Simulation summary

At the r2SCAN meta-GGA level, the 12 O atoms (those within 4 Å of the defect) at an O vacancy (charge 0; the missing O was bonded to 3 In and 1 Zn; nearest metals In at 1.7 Å, Zn at 2.0 Å, In at 2.5 Å, In at 2.9 Å and In at 2.9 Å) in low-density amorphous InGaZnO4 (5.53 g/cm³) (remark: not checked against measurements; a learned potential made the glass) shows a mean initial-state O 1s binding-energy shift (relative to the same atoms without the defect) of 0.01 eV.

According to transition-state theory on r2SCAN+rVV10, the reaction O-H* + Si2H6 → O-SiH3* + SiH4 (first ligand exchange) on α-cristobalite SiO2(101) terminated by 4.9 non-geminal single silanol groups per nm² (A = 1.63 nm² per surface cell) (remark: this method missed its lab check on barriers; a lower path may exist) has a log10 of the rate constant of crossing the barrier in s⁻¹ (from the adsorbed state, 300 °C) of -3.1 and a log10 of the rate constant of crossing the barrier in s⁻¹ (from the adsorbed state, 400 °C) of -1.0.

According to r2SCAN on r2SCAN+rVV10 geometries, a free-standing (111) film of 6 cation layers cut from polar orthorhombic (Pca21) HfO2 (polar axis c, 1×2 cell, with 2 × (OH⁻ added on the positive face and H⁺ added on the negative face) per 90 Å² cell) (remark: not checked against measurements; sensitive to the arrangement of H) has a vacuum level at the polarization's positive face minus that at its negative face of 0.37 eV.

According to r2SCAN meta-GGA, copper [Fm-3m, cubic] (under equibiaxial tensile strain in the (111) plane, relaxed along the normal) (remark: past the first instability in r2SCAN) has a strain normal to the plane (at 12% biaxial strain) of -9.3 %, a strain normal to the plane (at 14% biaxial strain) of -11.1 %, a strain normal to the plane (at 16% biaxial strain) of -12.9 % and a strain normal to the plane (at 18% biaxial strain) of -14.9 %.

At the r2SCAN-D4//ωB97X-D3(BJ) level, the gas-phase dissociative ionization e⁻ + InMeEt → InEt + CH3⁺ + 2 e⁻ (remark: not checked against measurements) shows a thermochemical threshold energy at 0 K of 11.29 eV.

According to DFT (PBEsol), a Ga substitutional on Zr (GaZr) in rock-salt zirconium nitride (remark: not checked against measurements) has a change in formation energy at a hydrostatic volume change of -1.5% of -71 meV, a change in formation energy at a hydrostatic volume change of +1.5% of 61 meV, a change in formation energy at -2% biaxial strain in the (001) plane of -208 meV, a change in formation energy at +2% biaxial strain in the (001) plane of 80 meV, a change in formation energy at -1% strain under uniaxial stress along [100] of -39 meV and a change in formation energy at +1% strain under uniaxial stress along [100] of 22 meV.

At the harmonic transition-state theory on rev-vdW-DF2 level, the reaction MoCp(CO)2(NO)* + O* → MoCp(CO)(NO)* + CO2* on Mo(321) (remark: this method missed its lab check on barriers; only an estimate, as no saddle converged; further bonds break past the saddle) shows a log10 of the forward rate constant in s⁻¹ (200 °C, per site at unit coverages) of -11.6, a log10 of the forward rate constant in s⁻¹ (300 °C, per site at unit coverages) of -6.9, a log10 of the forward rate constant in s⁻¹ (400 °C, per site at unit coverages) of -3.6 and a log10 of the backward rate constant in s⁻¹ (300 °C, per site at unit coverages) of 1.6.

According to CCSD(T)//PBE0-D3(BJ), the gas-phase reaction IrCl(PF3)2 + H2 → IrH(PF3)2 + HCl (remark: not checked against measurements; the saddle lies below the separated products; oxidative addition wasn't searched) has an activation enthalpy at 298 K (one step, from separated reactants) of 41.1 kJ/mol.